DFT results

* LuAuO₂ (space group P6₃/mmc, #194): r2SCAN+D3(BJ) enthalpy of formation -2.4 eV/atom